Calculated properties

With r2SCAN on HSE06 geometries, we obtain for a Sc–Cu defect pair (Sc_Hf–Cu_i) in monoclinic HfO2 in P21/c, No. 14 (charge -1, spin 1/2, about C1 symmetry, nucleus: Hf with 7 O at 2.09 to 2.30 Å and 1 Cu at 2.58 Å, 2.58 Å from the atom with the most spin) (remark: hardly checked against measurements for such a metal; this charge is never the stable one; the orbital term is left out, and may be large; the isotropic part lacks core polarization) an isotropic component of the ¹⁷⁷Hf hyperfine tensor of 29.4 MHz and a ¹⁷⁷Hf dipolar HFC A_dip (A∥ = A_iso + 2A_dip) of 7.83 MHz.
Calculations on a C–Sr defect pair (CO–SrHf) in HfZrO4 in Pc, No. 7 (polar orthorhombic phase, Hf and Zr in alternate (001) planes, charge -1, spin 1/2, on the O site with 2 Hf and 1 Zr at a mean 2.11 Å, about C1 symmetry, nucleus: Hf with 7 O at 1.99 to 2.60 Å and 1 C at 2.17 Å, 2.17 Å from the atom with the most spin) with PBEsol on HSE06 geometries (remark: the isotropic part lacks core polarization) yield an isotropic component of the ¹⁷⁷Hf hyperfine tensor of 9.76 MHz and a ¹⁷⁷Hf dipolar HFC A_dip (A∥ = A_iso + 2A_dip) of 3.48 MHz.